Computed values

* silicon(IV) oxide (P6_222), biaxially strained by +3% in the (10-10) plane, cell otherwise fixed: PBE (remark: doubtful) direction-averaged hole mass m_h (harmonic mean) 2.738 mₑ